Calculated properties

formula  case  functional  remark  result
bare TiN(100) surface  reaction TiCl4 → TiCl3* + Cl* at a full inhibitor layer of acetylacetone (enol) (bound by Hacac → C5H7O2* + ½ H2; 3.4 per nm²), less one molecule per cell,, 1.78 nm² supercell, gas pressure 10 Pa  transition-state theory on r2SCAN+rVV10  not checked against measurements; from a constrained structure, not a true saddle; the rate leaves out the wait in a deeper state, so may be far too fast; the top may be a constrained point on the way into the layer; with estimated vibrations  log10(k_−1/s⁻¹) for the reverse step at 250 °C -9.7; base-10 logarithm of the reactive sticking coefficient, 250 °C 0.0
pristine W(110)  reaction Mo(NtBu)2(NMe2)2 → Mo(NtBu)2(NMe2)* + NMe2* (Mo(NtBu)2(NMe2)2 = bis(tert-butylimido)bis(dimethylamido)molybdenum) at a full inhibitor layer of 3-hexyne (bound by hexyne → C6H9* + ½ H2; 3.4 per nm²), 1.48 nm² supercell, gas pressure 10 Pa  transition-state theory on rev-vdW-DF2//r2SCAN+rVV10  not checked against measurements; a higher saddle may lie on the way; a product has no bond to the surface, and might desorb; with estimated vibrations  log10(k_−1/s⁻¹) for the reverse step at 250 °C 5.2